H at an interstitial site in amorphous In-Si-Zn oxide (In:Si:Zn = 3:1:2 at. ratio), electron chemical potential at the CBM, ½H₂ as the reservoir
functional: HISS
remark: a learned potential made the glass; the activation energy is too high, to judge by measurements on In-Ga-Zn oxides
σ(E_f,min + Em,LR) over samples, q = +1: 0.12 eV

O-vacancy defect in a-In-Ga-Zn-O of metal composition In:Ga:Zn = 3:1:1 (atomic), electron chemical potential at the CBM, ½O₂ as the reservoir
functional: DD-PBE0
remark: a learned potential made the glass; not checked against measurements
σ(E_f,min + Em,LR) over samples, q = +2: 0.32 eV